Calculated properties

clean Ru(0001) surface, C atom (in C5H7CuO2; bonded to O and 2 C; one of 2 alike) of the adsorbed product of the step Cu(acac)2 → Cu(acac)* + acac*, at a coverage of 0.99/nm² by r2SCAN ΔSCF on r2SCAN+rVV10 geometries (remark: not checked against measurements; the product may have lower forms) => work-function-corrected C 1s binding energy shift vs. C with 4 bonded H neighbours in CH4 vapour (Φ of the adsorbate-free surface added) -0.01 eV, carbon 1s chemical shift (initial-state part, relative to carbon bonded to 4 H in CH4 vapour, after adding the work function of the surface without adsorbates) 4.68 eV, relaxation contribution to the C 1s chemical shift relative to C bonded to 4 H in the free CH4 molecule, after addition of the adsorbate-free substrate's work function -4.69 eV
amorphous InGaZnO4 quenched at 270 K/ps, O atom (bonded to 2 In and 1 Ga; 2.99 Å from the defect) at an O vacancy holding one H (charge +1; as H on metal; the missing O was bonded to 2 In and 1 Ga; nearest metals Ga at 1.9 Å, In at 2.1 Å, In at 2.5 Å, Ga at 3.5 Å and In at 3.5 Å) by HSE06 on r2SCAN geometries (remark: such values missed their lab check; a learned potential made the glass) => ¹⁷O quadrupolar coupling constant C_Q 6.35 MHz
Si3H8* → SiH3SiH2SiH2* + H* step on the Ni-terminated δ-Ni2Si(100) slab (axes b < a < c) by harmonic transition-state theory on r2SCAN+rVV10//rev-vdW-DF2 (remark: the same calculation in rev-vdW-DF2 missed its lab check on barriers; an adsorbate has partly split; the barrier may be too low, as DFT didn't follow the whole path; it probably has a faster way to split) => log₁₀ of the forward rate constant k_f (s⁻¹) at 200 °C 13.0, log₁₀ of the forward rate constant k_f (s⁻¹) at 300 °C 13.1, log₁₀ of the forward rate constant k_f (s⁻¹) at 400 °C 13.1, log₁₀(k_−1/s⁻¹), reverse step, per site with θ = 1 for each reacting adsorbate, T = 300 °C 6.7
monoclinic hafnium dioxide, Pb-for-Hf substitution, overall spin moment 0 μB when the defect charge is 0, 1 μB when it is -1 by DFT-HSE06 (remark: one charge is never the lowest (negative U)) => (-1/0) charge transition level above the VBM 3.36 eV, (-1/0) charge transition level below the CBM 2.36 eV
elemental silicon-I, interstitial F adjacent to a substitutional Au dopant, overall spin moment 0 μB when the defect charge is +2, 1 μB when it is +1 by DD-r2SCAN (remark: it has rearranged away from the named sites) => mass-weighted structural difference ΔQ = (Σ m_i ΔR_i²)^½ between charge states +2 and +1 2.36 amu^½ Å, ΔR_max between charge states +2 and +1 0.14 Å
metathesis reaction MoF6 + AlH3 → MoHF5 + AlH2F in the gas phase by ωB97M-V//ωB97X-D3(BJ) (remark: not checked against measurements) => H(products) − H(reactants) at 298 K -76.1 kJ/mol, reaction free energy ΔG at 100 °C and 1 bar -89.5 kJ/mol, reaction free energy ΔG at 200 °C and 1 bar -93.0 kJ/mol, reaction free energy ΔG at 300 °C and 1 bar -96.3 kJ/mol, reaction free energy ΔG at 400 °C and 1 bar -99.6 kJ/mol
a-InGaZnO (In:Ga:Zn = 4:1:1) with one O atom replaced by F, O site, original bond lengths 2.02 Å (Zn) and 2.16, 2.16, 2.39 Å (In), Fermi energy at the CBM, relative to ½F2 and ½O2 by DFT-r2SCAN (remark: a learned potential made the glass; not checked against measurements; one site in one model; in a larger cell the conduction band may take its electrons) => formation energy in charge state -1 0.59 eV
clean W(110) surface, reaction BuSH → C4H9* + S* + H* (in which further bonds part too; BuSH = butanethiol), supercell area of 1.13 nm² by rev-vdW-DF2//r2SCAN+rVV10 (remark: not checked against measurements; other bonds change too) => annealed-surface reaction energy, separated reactants to adsorbed products -4.87 eV
clean Mo(110) surface, reaction [C6H5N]H* + MoCl5 → [C6H5N]MoCl4* + HCl at a full inhibitor layer of aniline (bound by aniline → C6H6N* + ½ H2; 2.6 per nm²), supercell area of 1.54 nm² by optB88-vdW//r2SCAN+rVV10 (remark: not checked against measurements) => apparent barrier (transition state vs. separated reactants) -0.61 eV, reaction energy to the adsorbed products, relative to the separated reactants -1.38 eV, ΔE_rxn (separated reactants → separated products) -0.74 eV
silanol-terminated SiO2(101) in the α-cristobalite structure, α_OH = 4.9 OH/nm² (single silanols only), reaction Hf-O-H* + LaCp3 → Hf-O-La(C5H5)2* + CpH (next cycle's ligand exchange; following O-H* + HfCl4 → O-HfCl3* + HCl and then O-HfCl3* + H2O → O-HfCl2(OH)* + HCl and then O-HfCl2(OH)* + H2O → O-HfCl(OH)2* + HCl and then O-HfCl(OH)2* + H2O → O-Hf(OH)3* + HCl; the grafted Hf is bonded to one O and one OH of the surface), surface supercell of 1.63 nm² by rev-vdW-DF2//r2SCAN+rVV10 (remark: not checked against measurements) => E_ads of the unreacted molecule (negative = bound) -1.29 eV, ΔE_rxn from the separated reactants to the separated products -0.28 eV, reaction energy for the lowest-energy site found, between separated reactants and separated products -0.67 eV, reaction energy to the adsorbed product state, referenced to the separated reactants, before desorption -1.24 eV, desorption energy of the gas-phase product 0.96 eV
gaseous RhCl⁻, doublet, anion of: rhodium monochloride by ωB97X-D3(BJ) => zero-point energy E_ZP 0.017 eV, vibrational constant ω_e 267 cm^-1
beta-Si3N4 [P63/m], P on Si's site next to interstitial H, net spin 1 μB at charge -1 and 0 μB at charge -2 by DFT-HSE06 (remark: it has rearranged away from the named sites; one charge is never the lowest (negative U); such values missed their lab check) => 0 K emission peak width (FWHM) for capture of a VBM hole by the -2 charge state 0.64 eV